compound; system; theory; remark; I_IR lost per cell (one line of equal height) [km/mol]
hydroxylated (101) face of α-cristobalite SiO₂ with 4.9 OH nm⁻² present as single silanols; loss peak (mostly the antisymmetric C-H stretch of CH3 bonded to Si) in the infrared difference spectrum (after less before, reacting groups only, field normal to the surface, 20 cm-1 line width) of the step O-SiMe3* + ZrCl4 → O-ZrCl3* + SiMe3Cl (earlier: SiMe3(NMe2) binds at O-H and loses NMe2 as HNMe2), lateral cell size 1.6 nm²; r2SCAN+rVV10; "not checked against measurements; the product may have lower forms"; 16